Calculated properties

Task: estimate the rev-vdW-DF2 result for an ordered monolayer of the phosphonic acid C11H25O3P (R-PO(OH)2 → RPO3H* + ½ H2, R = undecyl) on bare Cu(100) (3.94 molecules per nm², 1 per cell) (remark: this kind of calculation missed its lab check; such tilts were far too large).
Answer: θ_tilt of the chains (vs surface normal) 47 deg

Task: estimate the rev-vdW-DF2 result for an ordered monolayer of the sulfonic acid C12H26O3S (R-SO3H → RSO3* + ½ H2, R = dodecyl) on bare Mo(110) (4.77 molecules per nm², 1 per cell) (remark: this kind of calculation missed its lab check; such tilts were far too large).
Answer: θ_tilt of the chains (vs surface normal) 33 deg